DFT results

| formula | symmetry | method | bulk elastic modulus [GPa] |
|---|---|---|---|
| Hf2S4Se2Zr | Cm, monoclinic | rVV10 | 38 |
| Al2Se4Sr | P4/nbm, tetragonal | DFT-r2SCAN | 34 |